First-principles data

m-ZrO2(-111) hydroxylated with 4.5 bridging OH nm⁻², reaction O-H* + MoCl5 → O-MoCl4* + HCl at a full inhibitor layer of trimethoxy(propyl)silane (bound by Si(nPr)(OMe)3 + H* → SiC5H13O2* + CH4O; 2.3 per nm²), less one molecule per cell,, 1.33 nm² cell, gas at 10 Pa by transition-state theory on HSE06-D3(BJ)//r2SCAN+rVV10 (remark: not checked against measurements; other bonds change too; with estimated vibrations) → log10 of the net turnover frequency in s⁻¹ at 250 °C, neglecting competing reactions 4.1, log10 of the net turnover frequency in s⁻¹ at 400 °C, neglecting competing reactions 4.1, log10 of the net turnover frequency in s⁻¹ at 550 °C, neglecting competing reactions 4.0
amorphous Al2O3 with 7.2×10¹⁴ OH/cm², reaction O-[C4H12NSi]* + HfCl4 → O-HfCl3* + [C4H12NSi]Cl at a full inhibitor layer of bis(dimethylamino)dimethylsilane (bound by SiMe2(NMe2)2 + H* → SiC4H12N* + C2H7N; 1.8 per nm²), 1.11 nm² cell, gas at 10 Pa by transition-state theory on rev-vdW-DF2//r2SCAN+rVV10 (remark: not checked against measurements; an unconfirmed saddle; one patch of a glass that a learned potential made; the separated products may be too high; the slab has a lower form; with estimated vibrations) → log10 of the net turnover frequency in s⁻¹ at 150 °C, neglecting competing reactions -11.7, log10 of the net turnover frequency in s⁻¹ at 250 °C, neglecting competing reactions -9.5, log10 of the net turnover frequency in s⁻¹ at 350 °C, neglecting competing reactions -8.0
amorphous HfO2 with 6.7 OH per nm², reaction [C3H3N2]H* + HfCl4 → [C3H3N2]HfCl3* + HCl at a full inhibitor layer of imidazole (bound by imidazole + OH* → C3H3N2* + H2O; 3.3 per nm²), 1.19 nm² cell, gas at 10 Pa by transition-state theory on ωB97M-V//r2SCAN+rVV10 (remark: not checked against measurements; an unconfirmed saddle; one patch of a glass that a learned potential made; with estimated vibrations) → log10 of the net turnover frequency in s⁻¹ at 150 °C, neglecting competing reactions -14.5, log10 of the net turnover frequency in s⁻¹ at 250 °C, neglecting competing reactions -9.2, log10 of the net turnover frequency in s⁻¹ at 350 °C, neglecting competing reactions -5.7
Si(100)-(2×1), with one H on each dimer atom, carrying the product of Si-H* + MoO2Cl2 → Si-MoO2Cl* + HCl (with one of its O inserted into a bond of the surface), reaction MoOCl(μ-O)* + H2 → MoHCl(OH)(μ-O)*, 1.18 nm² cell, gas at 10 Pa by transition-state theory on HSE06-D3(BJ)//r2SCAN+rVV10 (remark: not checked against measurements; a barrierless path may exist; a spin crossing wasn't calculated; its electronic state is in doubt; the path runs on past a lower product; the path was followed in a higher electronic state; the precursor's own reaction is doubtful) → log10 of the backward rate constant (s⁻¹) at 250 °C 1.7
bare (010) surface plane of NiSi (Pnma indexing, shortest cell edge along b), tetrakis(dimethylamido)hafnium adsorbed on a full inhibitor layer of aniline (bound by aniline → C6H6N* + H*; 2.7 per nm²), 1.13 nm² cell by optB88-vdW//r2SCAN+rVV10 (remark: not checked against measurements; the slab has a lower form) → energy of molecular adsorption, with negative values meaning bound -1.32 eV
amorphous Ta2O5 at 4.7 OH per nm² with surface O-MoOF3* formed via O-H* + MoOF4 → O-MoOF3* + HF, H2 adsorbed, 1.27 nm² cell, gas at 10 Pa by transition-state theory on ωB97M-V//r2SCAN+rVV10 (remark: not checked against measurements; one patch of a glass that a learned potential made; the precursor's own reaction is doubtful; the slab has a lower form) → log10 of the fractional coverage of physisorbed or chemisorbed intact molecules in equilibrium with the gas at 250 °C, not counting reactions -7.0
amorphous WO3 with 4.1 OH per nm² (a model of tungsten's native oxide), carrying the product of O-H* + Ru(EtCp)(dmpd) → O-Ru(EtCp)* + Hdmpd, reaction Ru(EtCp)* + H2 → RuH* + EtCpH, 1.46 nm² cell, gas at 10 Pa by transition-state theory on rev-vdW-DF2//r2SCAN+rVV10 (remark: not checked against measurements; a lower path may exist; one patch of a glass that a learned potential made; the precursor's own reaction is doubtful; with estimated vibrations) → Arrhenius activation energy at 250 °C, relative to the adsorbed state 1.06 eV, base-10 logarithm of the unimolecular rate constant from the adsorbed state in s⁻¹ at 250 °C 2.9, log10 of the backward rate constant (s⁻¹) at 250 °C 7.7, log₁₀ of the forward reaction rate per surface site (s⁻¹) at 250 °C, back reaction ignored -4.7
Mo(110)-(2×1)-O (0.5 ML, threefold hollow sites), reaction HfCl4 → HfCl3* + Cl* at a full inhibitor layer of butanethiol (bound by BuSH → C4H9S* + ½ H2; 5.0 per nm²), less one molecule per cell,, 1.82 nm² cell by optB88-vdW//r2SCAN+rVV10 (remark: not checked against measurements; the inhibitors move aside, over an unknown barrier; the reference layer relaxed to a lower form) → reaction energy from the separated reactants to the adsorbed products -0.84 eV
clean W(110), reaction Ta(NtBu)(NMe2)3 → C10H26N4Ta* + H* (by C-H scission; Ta(NtBu)(NMe2)3 = (tert-butylimido)tris(dimethylamido)tantalum) at a full inhibitor layer of aniline (bound by aniline → C6H6N* + ½ H2; 2.7 per nm²), less one molecule per cell,, 1.48 nm² cell by r2SCAN+rVV10 (remark: not checked against measurements; its electronic state is in doubt) → activation energy from the adsorbed state 0.72 eV
clean Pt(111), reaction MoCl5 → MoCl4* + Cl* at a full inhibitor layer of butanethiol (bound by BuSH → C4H9S* + ½ H2; 5.4 per nm²), 1.67 nm² cell by rev-vdW-DF2//r2SCAN+rVV10 (remark: not checked against measurements; an unconfirmed saddle; includes a rearrangement of the surface; the inhibitors move aside, over an unknown barrier) → ETS − E(separated reactants) 1.40 eV, ΔETS, inhibited minus uninhibited surface, each at its best site 3.76 eV
clean Cu(111), tricarbonyl(trimethylenemethane)ruthenium adsorbed on a full inhibitor layer of octylphosphonic acid (bound by OctPO3H2 → PC8H18O3* + ½ H2; 5.4 per nm²), 1.48 nm² cell by r2SCAN+rVV10 (remark: not checked against measurements) → energy of molecular adsorption, with negative values meaning bound -0.34 eV
bare Ru(0001), H2O adsorbed on a full inhibitor layer of butanoic acid (bound by nPrCOOH → C4H7O2* + ½ H2; 6.3 per nm²), 1.57 nm² cell by transition-state theory on optB88-vdW//r2SCAN+rVV10 (remark: r2SCAN+rVV10 missed its lab check on layers' densities and losses; includes a rearrangement of the surface) → Arrhenius desorption activation energy of the intact molecule at 250 °C 0.70 eV, log10 of the rate constant for non-dissociative desorption in s⁻¹ at 150 °C 9.0, log10 of the rate constant for non-dissociative desorption in s⁻¹ at 250 °C 10.6, log10 of the rate constant for non-dissociative desorption in s⁻¹ at 350 °C 11.6, log10 of the rate constant for non-dissociative desorption in s⁻¹ at 450 °C 12.4